{"formula": "substitutional P on the Si site with added H near the SiO2/Si(001) interface", "case": "3.7 Å into the Si from interface 1", "xc": "HISS", "remark": "one site in one model; shallow levels aren't counted; its depth differs with its charge", "most stable defect charge state with the Fermi energy at the top of the silicon valence band [e]": 2, "q(EF = EC), Si [e]": 0.00}